DFT results

| Crystal | Space group | System | Theory | max. d<sub>eff</sub> (phase-matched, λ = 2090 nm) [pm/V] | d_eff²/n³ for phase-matched SHG at 2090 nm [pm²/V²] | Kurtz–Perry effective NLO coefficient d<sub>KP</sub> at a fundamental wavelength of 2090 nm [pm/V] | Maximum second-order NLO coefficient d with the second harmonic co-polarized with the 2090 nm pump [pm/V] |
|---|---|---|---|---|---|---|---|
| AlInLi<sub>2</sub>S<sub>4</sub> | I-4, No. 82 | wavelength: 2090 | at 2090 nm, r2SCAN carried to HSE06's gap by Miller's rule | 6.03 | 4.389 | 5.25 | 7.17 |